Calculated properties

Formula & System & Functional & Remark & Reactive adsorption energy E_ads vs. gas-phase adsorbate (more negative = stronger binding) [eV] \\
\hline
Hf(NEtMe)4 adsorbed on amorphous SiO2 with 4.1 OH per nm² & coverage 0.69 per nm², reacted: HfC12H33N4 (with H from the surface, on O) & RPBE-D3//r²SCAN+rVV10 & the same calculation in r2SCAN+rVV10 missed its lab check; one small patch, and a learned potential made the glass; the surface is metastable, as it has a lower form; other products may be lower & -2.47 \\
F2 on OH/H-terminated Si(100)-(2×1), one of each per dimer, with the OH groups all on one side of the dimer row & coverage 0.85 per nm², reacted: split into 2 × F (on Si), 1 F-F bond opened & RPBE-D3//r²SCAN+rVV10 & not checked against measurements & -7.43 \\
NH2 adsorbed on bare W(110) & coverage 0.88 per nm², reacted: split into NH (on W) and H (on W), 1 N-H bond opened & vdW-DF2 & the same calculation in r2SCAN+rVV10 missed its lab check; other products may be lower & -4.11 \\
XeF2/β-Si3N4(0001) with 6.0 OH and 6.0 NH per nm² & coverage 0.67 per nm², reacted: split into Xe (unbound), F (on Si) and F (unbound), 2 Xe-F bonds opened & rev-vdW-DF2//r²SCAN+rVV10 & not checked against measurements; the surface is metastable, as it has a lower form; other products may be lower & -1.53 \\
TaCl5 adsorbed on fluorinated wurtzite ZnO(10-10), with 11.9 F per nm² & coverage 0.75 per nm², reacted: split into TaCl4 (on F, O and Zn) and Cl (on Zn), 1 Ta-Cl bond opened & RPBE-D3//r²SCAN+rVV10 & not checked against measurements; the surface is metastable, as it has a lower form; other products may be lower & -1.29 \\
MoO2Cl2 adsorbate on a bare m-HfO2(001) slab & coverage 0.95 per nm², reacted: split into MoO2Cl (on Hf and O) and Cl (on Hf), 1 Mo-Cl bond opened & RPBE-D3//r²SCAN+rVV10 & not checked against measurements; the surface is metastable, as it has a lower form; other products may be lower & -3.18 \\
SiH2(NHtBu)2 adsorbed on Ru(0001), with a full layer of H in fcc hollows & coverage 0.63 per nm², reacted: SiC8H23N2 (with H from the surface, on Ru) & rev-vdW-DF2 & not checked against measurements; other products may be lower & -0.97 \\
clean Mo(110) surface with adsorbed methanol & coverage 0.89 per nm², reacted: split into CH3O (on Mo) and H (on Mo), 1 O-H bond opened & rev-vdW-DF2 & the same calculation in r2SCAN+rVV10 missed its lab check; other products may be lower & -2.41 \\
trifluoroacetylacetone (enol) adsorbed on hydroxylated monoclinic ZrO2(-111), with 4.5 bridging OH per nm² & coverage 0.75 per nm², reacted: split into C5H4O2F3 (on Zr) and H (on O), 1 O-H bond opened & RPBE-D3//r²SCAN+rVV10 & not checked against measurements; other products may be lower & -1.27 \\
SiHMe3 adsorbed on bare CoSi2(111), ending in a Si-Co-Si trilayer & coverage 0.91 per nm², reacted: split into SiC3H9 (on Co) and H (on Co and Si), 1 Si-H bond opened & rev-vdW-DF2 & not checked against measurements; other products may be lower & -1.33 \\
AlEt3 adsorbed on bare α-Al2O3(0001) & coverage 0.73 per nm², reacted: split into AlC2H5 (on O) and 2 × C2H5 (on Al), 2 Al-C bonds opened & RPBE-D3//r²SCAN+rVV10 & not checked against measurements; counts from the monomer, though the vapour can be largely dimers; other products may be lower & -4.31 \\
HCl on bare La2O3(0001) in its hexagonal polymorph & coverage 0.83 per nm², reacted: split into Cl (on La) and H (on O), 1 Cl-H bond opened & RPBE-D3//r²SCAN+rVV10 & not checked against measurements; other products may be lower & -1.61 \\
HBr/r-TiO2(110) (clean) & coverage 0.87 per nm², reacted: split into Br (on Ti) and H (on O), 1 Br-H bond opened & RPBE-D3//r²SCAN+rVV10 & not checked against measurements; depends on the slab's thickness & -1.36 \\
H2S adsorbed on bare Re(0001) & coverage 0.95 per nm², reacted: split into S (on Re) and 2 × H (on Re), 2 S-H bonds opened & RPBE & the same calculation in r2SCAN+rVV10 missed its lab check; other products may be lower & -3.31 \\
AlCl3 on fluorinated r-SnO2(110) with terminal and bridging F densities of 4.7 and 4.7 nm⁻² & coverage 0.78 per nm², reacted: split into AlFCl2 (with F from the surface, on F) and Cl (on Sn), 1 Al-Cl bond opened & HSE06-D3//r²SCAN+rVV10 & not checked against measurements; depends on the slab's thickness; counts from the monomer, though the vapour can be largely dimers; other products may be lower & -1.93 \\
COS(ads) on clean Rh(111) & coverage 1.01 per nm², reacted: split into CO (on Rh) and S (on Rh), 1 S-C bond opened & vdW-DF2 & the same calculation in r2SCAN+rVV10 missed its lab check; other products may be lower & -2.77 \\